Calculated properties

| formula | space group | functional | result | experiment |
|---|---|---|---|---|
| MgMnIn₂Br₆ | P1̄, triclinic | r2SCAN+U+rVV10 shifted to the HSE06 gap | refractive index at 589 nm (at 19° from b) 2.21; refractive index at 589 nm (at 14° from a) 2.21; refractive index at 589 nm (at 51° from c) 2.22 | - |
| PbIBr₂ | C2/m, monoclinic | r2SCAN+rVV10 shifted to the HSE06 gap | refractive index at 589 nm (along b) 2.09; refractive index at 589 nm (at 47° from c) 2.12; refractive index at 589 nm (at 19° from a) 2.80 | - |
| C₂₃H₁₂OS₂ | C2, monoclinic | r2SCAN+rVV10 shifted to the HSE06 gap | refractive index at 589 nm (along b) 1.79; refractive index at 589 nm (nearly perpendicular to the bc plane) 2.26; refractive index at 589 nm (at 6° from c) 3.48 | - |
| Tl(NO₃)₃·3H₂O | R3̄, rhombohedral | r2SCAN+rVV10 shifted to the HSE06 gap | refractive index at 589 nm (across c) 1.77; refractive index at 589 nm (along c) 1.68 | - |
| Li3PaPu3S8 | R-3m | r2SCAN shifted to the HSE06 gap | refractive index at 589 nm (across c) 2.74; refractive index at 589 nm (along c) 2.37 | - |
| (S₈)₃(AsI₃) | R3m, rhombohedral | r2SCAN+rVV10 shifted to the HSE06 gap | refractive index at 589 nm (across c) 2.62; refractive index at 589 nm (along c) 2.08 | refractive index = 2.3036 (at 589 nm, in the basal plane), refractive index = 1.8636 (at 589 nm, along c) |
| GaC3NH12 | R3m | r2SCAN+rVV10 shifted to the HSE06 gap | refractive index at 589 nm (across c) 1.60; refractive index at 589 nm (along c) 1.59 | - |
| C₈H₁₀KNO₆S | P1̄, triclinic | r2SCAN+rVV10 shifted to the HSE06 gap | refractive index at 589 nm (at 22° from b) 1.52; refractive index at 589 nm (at 32° from a) 1.75; refractive index at 589 nm (at 29° from c) 1.88 | - |
| K₂Ag(CO₃)₂ | C2/m, monoclinic | r2SCAN shifted to the HSE06 gap | refractive index at 589 nm (along b) 1.89; refractive index at 589 nm (at 4° from a) 1.64; refractive index at 589 nm (nearly perpendicular to the ab plane) 1.88 | - |
| Cs₂NbSBr₅ | I4mm, tetragonal | r2SCAN+rVV10 shifted to the HSE06 gap | refractive index at 589 nm (across c) 2.18; refractive index at 589 nm (along c) 2.27 | - |
| BaCa₂ZnO₄ | Cmcm, orthorhombic | r2SCAN shifted to the HSE06 gap | refractive index at 589 nm (along a) 1.93; refractive index at 589 nm (along b) 1.93; refractive index at 589 nm (along c) 1.91 | - |
| Ag₂HgSiSe₂S₂ | C2, monoclinic | r2SCAN shifted to the HSE06 gap | refractive index at 589 nm (at 48° from c) 2.87; refractive index at 589 nm (along b) 2.93; refractive index at 589 nm (at 23° from a) 3.02 | - |